DFT results

compound & space group & case & functional & remark & defect formation energy [eV] & experiment \\
\hline
AlGaP2 & P-4m2 & neutral Al-on-Ga antisite, 32-atom cell, from the pure elements & PET-OMat-S (machine-learned potential) & - & -0.4 & - \\
NaLi3S2 & Fd-3m, no. 227 & neutral S interstitial (S_i), 24-atom simulation cell, with respect to the elemental phases & r2SCAN & - & 2.8 & - \\
HfPdSi & Pnma, no. 62 & neutral Pd-on-Hf antisite (PdHf), 24-atom simulation cell, with respect to the elemental phases & PBE & - & 1.9 & - \\
cubic ScN & - & neutral N interstitial (N_i), in the scandium-rich limit, using a cell of 54 atoms & PET-OMat-S (machine-learned potential) & - & 7.6 & - \\
hcp Cu & P63/mmc, no. 194 & neutral Cu vacancy (VCu), 36-atom simulation cell, with respect to the elemental phases & PBE & doubtful & 1.0 & Cu (fcc, Fm-3m): vacancy formation energy = 1.31 eV (positron annihilation) \\
Mn6FeCu & Pm-3, no. 200 & neutral Fe-on-Cu antisite (FeCu), 32-atom simulation cell, with respect to the elemental phases & PBE & doubtful & -0.5 & - \\
Co3NiSi8 & Pm-3m & neutral Co vacancy, 24-atom cell, from the pure elements & WC & doubtful: it includes the strain energy of another functional's geometry & 2.8 & - \\
WMoSe4 & P-6m2, no. 187 & neutral H at an interstitial site (H_i), 24-atom simulation cell, with respect to the elemental phases & PBE+D3(BJ) & - & 1.0 & - \\
In2AlP3 & P-3m1, no. 164 & neutral In vacancy (VIn), 24-atom simulation cell, with respect to the elemental phases & PBE & - & 1.9 & - \\
NaYS2 & R-3m, no. 166 & neutral Y vacancy (VY), 28-atom simulation cell, with respect to the elemental phases & r2SCAN & - & 10.7 & - \\
In2Ga3Sb5 & P1, no. 1 & neutral Ga vacancy (VGa) (site 2 of 3), 30-atom simulation cell, with respect to the elemental phases & PBE & doubtful & 2.0 & - \\
GaInN2 & P3m1, no. 156 & neutral In interstitial (In_i), 36-atom simulation cell, with respect to the elemental phases & LDA & doubtful: it includes the strain energy of another functional's geometry & 6.6 & - \\
C15 ZrV2 & Fd-3m & neutral Zr-on-V antisite, 24-atom cell, Zr-rich & r2SCAN & - & 0.7 & - \\
cassiterite (SnO2) & - & neutral H at an interstitial site (H_i), in the tin-rich limit, using a cell of 24 atoms & PET-OMAD-S (machine-learned potential) & - & 0.4 & - \\
WVSe4 & P-6m2, no. 187 & neutral vanadium-on-W antisite, 24-atom simulation cell, with respect to the elemental phases & LDA & doubtful: it includes the strain energy of another functional's geometry & -0.4 & - \\
VMoN2 & P-3m1 & neutral V-on-Mo antisite, 36-atom cell, from the pure elements & PBEsol & doubtful: it includes the strain energy of another functional's geometry & -1.1 & - \\
Ba2Sr2MoRuO8 & Amm2, no. 38 & neutral Ba-on-Sr antisite (BaSr) (site 2 of 2), 28-atom simulation cell, with respect to the elemental phases & PBE & - & 0.2 & - \\
Zr3CN & R-3, no. 148 & neutral C interstitial (C_i), 30-atom simulation cell, with respect to the elemental phases & PBEsol & - & -1.5 & - \\
Sb2SSeTe & R3m, no. 160 & neutral Te-on-S antisite (TeS), 35-atom simulation cell, with respect to the elemental phases & SevenNet-0+D3(BJ) (machine-learned potential) & - & 0.4 & - \\
nisbite (NiSb2) & - & neutral Sb vacancy (VSb), in the nickel-rich limit, using a cell of 24 atoms & AM05 & doubtful: it includes the strain energy of another functional's geometry & 1.8 & - \\
NbWS3Se & P3m1, no. 156 & neutral W vacancy (VW), 24-atom simulation cell, with respect to the elemental phases & SevenNet-0 (machine-learned potential) & doubtful: it includes the strain energy of another functional's geometry & 3.7 & - \\
MgHgZn3S5 & Cm, no. 8 & neutral Zn vacancy (VZn) (site 1 of 3), 30-atom simulation cell, with respect to the elemental phases & PBE & - & 3.9 & - \\
In2Ga2As3Sb & Pm, no. 6 & neutral Ga-on-As antisite (GaAs) (site 3 of 3), 32-atom simulation cell, with respect to the elemental phases & PET-OMat-S (machine-learned potential) & - & 1.3 & - \\
In3Ga2P3As2 & Cm & neutral In vacancy (next to 4 P), 30-atom cell, from the pure elements & PBEsol+D3 & doubtful: it includes the strain energy of another functional's geometry & 4.3 & - \\
Ti2CuAl & Pmmm, no. 47 & neutral Cu-on-Al antisite (CuAl), 32-atom simulation cell, with respect to the elemental phases & PBE & - & 0.8 & - \\
Cd7S5Se2 & R3m, no. 160 & neutral Cd interstitial (Cd_i), 42-atom simulation cell, with respect to the elemental phases & LDA & doubtful: it includes the strain energy of another functional's geometry & 1.6 & - \\
NaAgSe & P4/nmm, no. 129 & neutral Li at an interstitial site (Li_i), 24-atom simulation cell, with respect to the elemental phases & LDA & - & 0.2 & - \\
HfTiO4 & P21/m, no. 11 & neutral H at an interstitial site (H_i), 24-atom simulation cell, with respect to the elemental phases & SevenNet-l3i5 (machine-learned potential) & doubtful: it relaxed to a cell whose proportions differ from the given one's by over 8% & 0.8 & - \\
SnGeSi2O8 & Cmm2, no. 35 & neutral O interstitial (O_i), 24-atom simulation cell, with respect to the elemental phases & PBEsol & - & 2.6 & - \\
Ga3PAs2 & P3m1, no. 156 & neutral P vacancy (VP), 24-atom simulation cell, with respect to the elemental phases & PBE+D3(BJ) & doubtful & 3.0 & - \\
Hf3Ti3N4 & R32, no. 155 & neutral Ti interstitial (Ti_i), 40-atom simulation cell, with respect to the elemental phases & PBEsol & - & 5.2 & - \\
TiPtSe4 & P-3m1 & neutral Pt vacancy, 24-atom cell, from the pure elements & optB88-vdW & - & 3.1 & - \\